Calculated properties

According to B2GP-PLYP-D3(BJ)//ωB97X-D3(BJ), the gas-phase DI process e⁻ + V(NCO)4 → 2e⁻ + V(NCO)3⁺ + NCO (remark: not checked against measurements) has a thermochemical onset at 0 K of 11.77 eV.
According to r2SCAN-D4//ωB97X-D3(BJ), the gas-phase dissociative electron attachment e⁻ + Co(MeCp)(C4H6) → Co(MeCp)⁻ + 1,3-C4H6 (ligand: butadiene) (remark: not checked against measurements) has a thermochemical onset at 0 K of 2.27 eV.
According to r2SCAN-D4//ωB97X-D3(BJ), NbCl4(C2H4)⁺ formation from gas-phase NbCl5(C2H4) (e⁻ + NbCl5(C2H4) → NbCl4(C2H4)⁺ + Cl + 2e⁻) (remark: not checked against measurements) has a thermochemical onset at 0 K of 10.48 eV.
At the PBE0-D3(BJ)//ωB97X-D3(BJ) level, the gas-phase ion-pair formation e⁻ + Zr(tBu)(OMe)3 → Zr(tBu)(OMe)2⁺ + OCH3⁻ + e⁻ (remark: not checked against measurements) shows a thermochemical onset at 0 K of 8.87 eV.
According to r2SCAN-D4//ωB97X-D3(BJ), the gas-phase dissociative ionization e⁻ + Hf(NMe2)3(OAc) → Hf(NMe2)3⁺ + OAc + 2 e⁻ (remark: not checked against measurements) has a thermochemical onset at 0 K of 10.73 eV.
According to CCSD(T)//ωB97X-D3(BJ), the gas-phase dissociative ionization e⁻ + PCl2(NEt2) → PCl2⁺ + NEt2 + 2 e⁻ (remark: not checked against measurements) has a thermochemical onset at 0 K of 11.74 eV.
According to ωB97M-V//ωB97X-D3(BJ), the gas-phase ion-pair formation e⁻ + AsCl2(SMe) → AsCl2⁻ + SMe⁺ (rearranged) + e⁻ (remark: not checked against measurements; a ground state's spin is unsure) has a thermochemical onset at 0 K of 8.55 eV.
According to B2GP-PLYP-D3(BJ)//ωB97X-D3(BJ), the gas-phase dissociative electron attachment e⁻ + PMe2(tBu) → PMe2 + tBu⁻ (remark: not checked against measurements) has a thermochemical onset at 0 K of 2.88 eV.